Calculated properties

- Ti4GaAl3 [Cmmm], neutral Al vacancy (next to 3 Al, 1 Ga and 8 Ti), 32-atom cell: PBEsol average outward relaxation of the first-neighbor shell around the defect -0.012 Å, maximum atomic displacement in the host lattice 0.033 Å